* ordered Cd0.6Zn0.4Te [I-4m2, tetragonal]: r2SCAN mean atomic volume 32.5 Å³ per atom
* PtAu2Zn [P4mm, tetragonal]: PET-OMat-S (machine-learned potential) wavenumber of the lowest-lying optical phonon at the Brillouin zone centre (negative if imaginary) 53.16 cm⁻¹
* ordered Mg0.5Zn1.5Pt [P6/mmm, hexagonal]: r2SCAN+rVV10 computed band-gap energy 0.00 eV
* HfPd [P4/nmm]: AM05 near-Fermi-level density of states (DOS, window half-width ≈ 0.2 eV) 0.864 states/eV per atom
* SrMgZrPt2 [I-4m2]: PET-OMat-S (machine-learned potential) VRH shear modulus G 29.65 GPa, isotropic Young's modulus in the Voigt–Reuss–Hill (VRH) scheme 79.65 GPa, second-order elastic constant C11 112.2 GPa, second-order elastic constant C12 67.39 GPa, second-order elastic constant C13 66.19 GPa, second-order elastic constant C33 142.2 GPa
* ordered HgCl1.5I0.5 [Pmm2, orthorhombic]: HSE06+D3(BJ) (remark: doubtful: it relaxed to a cell whose proportions differ from the given one's by over 8%) maximum zone-centre phonon frequency ω_max of the modelled cell 287.3 cm⁻¹
* Ag2Ga2STe3 [C2], at 4.5 GPa: HSE06 computed minimum direct energy gap 1.701 eV
* κ-carbide Co3AlC: HSE06 (remark: doubtful: the cells may be in different spin or electronic states, so their differences needn't come from the stated change) wavenumber of the lowest-lying optical phonon at the Brillouin zone centre (negative if imaginary) 204.0 cm⁻¹
* K2CdZnF6 [Fm-3m]: r2SCAN (remark: without LO-TO splitting) maximum zone-center phonon frequency (no LO-TO splitting) 534 cm⁻¹
* NaBiHf2O6 [Imm2]: DD-RSH-CAM+SOC computed minimum direct energy gap 4.733 eV
* BaSrHf3S8 [Cm, monoclinic]: HSE06 (remark: without LO-TO splitting) maximum zone-center phonon frequency (no LO-TO splitting) 357 cm⁻¹
* ScAuSe2 [R3m, rhombohedral]: optB88-vdW mean atomic volume 24.0 Å³ per atom
* Sc2Cu2Zn [Immm]: PBEsol (remark: without LO-TO splitting) maximum zone-center phonon frequency (no LO-TO splitting) 257 cm⁻¹
* ordered AlTa0.5Nb0.5Se4 [Immm, orthorhombic]: r2SCAN-L near-Fermi-level density of states (DOS, window half-width ≈ 0.4 eV) 0.235 states/eV per atom
* FeCu2In4 [I4/mmm, tetragonal]: HSE06 (remark: not the ground state) mean atomic volume 18.9 Å³ per atom
* ordered Hg0.5Zn0.5Se0.25Te0.75 [P-4m2, tetragonal]: LDA (remark: without LO-TO splitting) maximum zone-center phonon frequency (no LO-TO splitting) 194 cm⁻¹